First-principles data

Calculations on CH3CH2C adsorbed on Mo(321) with rev-vdW-DF2 (remark: this method missed its lab check) yield an energy of formation from CH₄(g) and H₂(g) of 1.33 eV.
With r2SCAN+rVV10//rev-vdW-DF2, we obtain for adsorbed CH₃NC on Rh(111) (remark: the same calculation in rev-vdW-DF2 missed its lab check; the slab's lower magnetic state isn't used) an E_f [CH₄(g)/NH₃(g)/H₂(g) reference] of 2.40 eV.
With DD-PBE0, we obtain for a-InGaZnO₄:O_i (at a site where it rests at charge 0 as a peroxide ion, with O bonded to Zn at 1.95 Å, Zn at 2.06 Å, and O bonded to Ga at 1.90 Å, In at 2.32 Å, Fermi level at the conduction band minimum, against ½O2) (remark: a learned potential made the glass; not checked against measurements, and a related check on crystals missed; one site in one model) an E_f (q = 0) of 0.67 eV and an E_f (q = -2) of -1.59 eV.
With r2SCAN+rVV10//rev-vdW-DF2, we obtain for flake-C10 adsorbed on Ru(10-15) (flake-C10: two fused rings of six bare carbon atoms) (remark: the same calculation in rev-vdW-DF2 missed its lab check) an energy of formation from CH₄(g) and H₂(g) of 16.39 eV.
With r2SCAN+rVV10//rev-vdW-DF2, we obtain for adsorbed SiOC(CH₃)(CHC(CH₃)(O)) on Ir(211) (remark: the same calculation in rev-vdW-DF2 missed its lab check) a formation energy referenced to gas-phase CH₄, H₂O, SiH₄ and H₂ of 0.54 eV.
With RPBE//rev-vdW-DF2, we obtain for adsorbed SiH₃SiH₂SiH₂ on Si–Ti-terminated C54-TiSi₂(131) (lattice constants ordered a < b < c) (remark: the same calculation in rev-vdW-DF2 missed its lab check; a bond is so stretched that an adsorbate may be little more than its pieces) an energy of formation from SiH₄(g) and H₂(g) of -1.04 eV.
Calculations on SiH₂OC(CH₃)(CHC(CH₃)(O)) adsorption on Co/Si-terminated CoSi₂(110) with optB88-vdW//rev-vdW-DF2 (remark: the same calculation in rev-vdW-DF2 missed its lab check) yield a formation energy referenced to gas-phase CH₄, H₂O, SiH₄ and H₂ of 2.57 eV.
With hybrid DFT (HSE06), we obtain for interstitial O in amorphous In-Ga-O with an In/Ga atomic ratio of 1/5 (at a site where it rests at charge 0 as a peroxide ion, with O bonded to Ga at 1.94 Å, Ga at 1.95 Å, and O bonded to Ga at 1.94 Å, Fermi level at the conduction band minimum, against ½O2) (remark: a learned potential made the glass; not checked against measurements, and a related check on crystals missed; one site in one model) an E_f (q = 0) of 1.17 eV.
With r2SCAN+rVV10//rev-vdW-DF2, we obtain for Mo(NH)F₅(ads) on β-Mo₂N(001) (Mo/N-term.) (remark: the same calculation in rev-vdW-DF2 missed its lab check; may include the slab's own magnetism) an energy of formation from Mo(s), HF(g), NH₃(g) and H₂(g) of -5.89 eV.
Calculations on adsorbed SiBr₂CH₃ on Si-terminated tetragonal MoSi₂(112) with r2SCAN+rVV10//rev-vdW-DF2 (remark: the same calculation in rev-vdW-DF2 missed its lab check; some starts fell apart, so it may be short-lived) yield a formation energy referenced to gas-phase CH₄, SiH₄, HBr and H₂ of -2.75 eV.
With r2SCAN+rVV10//rev-vdW-DF2, we obtain for CH₂CHC on (010)-oriented ScSi with a mixed Sc/Si terminating layer (crystal axes chosen so that c < a < b) (remark: the same calculation in rev-vdW-DF2 missed its lab check) an energy of formation from CH₄(g) and H₂(g) of 3.64 eV.
Calculations on interstitial N₂ in amorphous In-Zn-O (In:Zn = 1:1) (at a site beside a void where it rests at charge 0 as an N2 molecule, with N bonded to Zn at 2.37 Å, and N bonded to Zn at 2.17 Å, Zn at 2.36 Å, Fermi level at the conduction band minimum, against N2 gas) with HSE06 (relaxed in HSE06) (remark: a learned potential made the glass; not checked against measurements; without dispersion; one site in one model) yield an E_f (q = 0) of 2.65 eV.